Simulation summary

GaAl₂ (C2/c), neutral aluminum antisite on the gallium site (AlGa), supercell of 36 atoms | DFT (PBEsol) | mean outward shift of the defect site's first shell of neighbours -0.010 Å | largest shift of a host atom 0.021 Å
Al4BAs5 (Cm), neutral As vacancy (site 2 of 5), 30-atom cell | DFT (r2SCAN) | mean outward shift of the defect site's first shell of neighbours 0.406 Å | largest shift of a host atom 0.637 Å
Ga₄N₂PAs (P3m1), neutral missing gallium atom (VGa) (next to 3 As and 1 P), supercell of 32 atoms | DFT (PBE) | mean outward shift of the defect site's first shell of neighbours -0.329 Å | largest shift of a host atom 0.390 Å
YTiGe (P4/nmm), neutral missing yttrium atom (VY), supercell of 24 atoms | DFT (r2SCAN) | mean outward shift of the defect site's first shell of neighbours 0.013 Å | largest shift of a host atom 0.224 Å
WSiC₂ (R3m), neutral missing silicon atom (VSi), supercell of 28 atoms | DFT (PBEsol) | mean outward shift of the defect site's first shell of neighbours 0.279 Å | largest shift of a host atom 0.303 Å
tetragonal Sr₂MgWO₆, neutral strontium antisite on the magnesium site (SrMg), supercell of 40 atoms | DFT (LDA) | mean outward shift of the defect site's first shell of neighbours 0.175 Å | largest shift of a host atom 0.331 Å
InGaN₂ (P3m1), neutral missing nitrogen atom (VN) (next to 1 Ga and 3 In), supercell of 36 atoms | DFT (PBEsol) | mean outward shift of the defect site's first shell of neighbours -0.081 Å | largest shift of a host atom 0.167 Å
Li4SiO4 (P-1), neutral Li vacancy (site 1 of 4), 54-atom cell | DFT (PBE) | mean outward shift of the defect site's first shell of neighbours 0.198 Å | largest shift of a host atom 0.260 Å
Zr₃TaC₄ (R-3m), neutral missing zirconium atom (VZr) (site 2 of 2), supercell of 32 atoms | DFT (r2SCAN) | mean outward shift of the defect site's first shell of neighbours 0.097 Å | largest shift of a host atom 0.100 Å
ScInN₂ (R-3m), neutral indium antisite on the scandium site (InSc), supercell of 28 atoms | DFT (PBE) | mean outward shift of the defect site's first shell of neighbours 0.046 Å | largest shift of a host atom 0.052 Å
Ga₃AlAs₄ (P1), neutral missing arsenic atom (VAs) (site 4 of 4), biaxial ε_∥ = +1% in (001) ({311} in cubic indices), 32 atoms/cell | DFT (PBEsol) | mean outward shift of the defect site's first shell of neighbours -0.236 Å | largest shift of a host atom 0.574 Å
TiNbSi₄ (F222), neutral titanium antisite on the niobium site (TiNb), supercell of 36 atoms | DFT (PBEsol) | mean outward shift of the defect site's first shell of neighbours -0.024 Å | largest shift of a host atom 0.044 Å
Ba3Si6N4O9 (P3), neutral O vacancy (site 1 of 3), 44-atom cell | DFT (PBEsol) | mean outward shift of the defect site's first shell of neighbours -0.196 Å | largest shift of a host atom 0.340 Å
laffittite (AgHgAsS₃), neutral missing mercury atom (VHg), supercell of 36 atoms | DFT (r2SCAN) | mean outward shift of the defect site's first shell of neighbours 0.099 Å | largest shift of a host atom 0.612 Å
Y2GaVO7 (Cm), neutral Y vacancy, 33-atom cell | DFT (PBEsol) | mean outward shift of the defect site's first shell of neighbours 0.303 Å | largest shift of a host atom 0.630 Å
Al₂NP (P3m1), neutral missing nitrogen atom (VN), supercell of 36 atoms | DFT (PBE) | mean outward shift of the defect site's first shell of neighbours 0.066 Å | largest shift of a host atom 0.457 Å
pyrargyrite Ag₃SbS₃ (R3c), neutral silver antisite on the antimony site (AgSb), supercell of 28 atoms | DFT (PBEsol) | mean outward shift of the defect site's first shell of neighbours -0.018 Å | largest shift of a host atom 0.287 Å
GaAl2N3 (Cmc21), neutral N vacancy (site 3 of 3), 48-atom cell | DFT (PBEsol) | mean outward shift of the defect site's first shell of neighbours -0.019 Å | largest shift of a host atom 0.114 Å
TiHfCN (R3m), neutral missing hafnium atom (VHf), supercell of 64 atoms | DFT (PBE) | mean outward shift of the defect site's first shell of neighbours 0.074 Å | largest shift of a host atom 0.100 Å
LiTi₃S₆ (P-3m1), neutral lithium antisite on the sulfur site (LiS) (site 3 of 3), supercell of 40 atoms | PBE+D3(BJ) | mean outward shift of the defect site's first shell of neighbours 0.186 Å | largest shift of a host atom 0.350 Å
SiGe (P3m1), neutral missing silicon atom (VSi) (site 3 of 4), supercell of 32 atoms | DFT (PBEsol) | mean outward shift of the defect site's first shell of neighbours -0.262 Å | largest shift of a host atom 0.455 Å
Zn3SeTe2 (Cmc21), neutral Te-on-Se antisite, 24-atom cell | DFT (PBE) | mean outward shift of the defect site's first shell of neighbours 0.124 Å | largest shift of a host atom 0.146 Å
Ga₆P₅As (Cm), neutral missing gallium atom (VGa) (site 6 of 6), supercell of 36 atoms | DFT (PBE) | mean outward shift of the defect site's first shell of neighbours 0.011 Å | largest shift of a host atom 0.522 Å
LiCu₃ (I4/mmm), neutral missing lithium atom (VLi), supercell of 32 atoms | DFT (PBE) | mean outward shift of the defect site's first shell of neighbours -0.042 Å | largest shift of a host atom 0.043 Å